When Cs2NaGaF6 (space group Fm-3m) is calculated with HSE06, the mean atomic volume is 16.8 Å3/atom.
When Sr2Mn2As2O (space group Pccm) is calculated with r2SCAN, the max. atomic moment is 4.02 Bohr magnetons, the magnetization is 0.00 T and the energy of the lowest non-ferromagnetic order relative to the ferromagnetic state is -439 meV per magnetic atom.
When SrLaScO4 (space group Cmc21) is calculated with r2SCAN, the mean atomic volume is 14.8 Å3/atom.
When Eu3PI3 (space group Cc) is calculated with PBEsol, the energy to promote an f electron to empty band states (Hubbard-I limit) is 2.0 eV.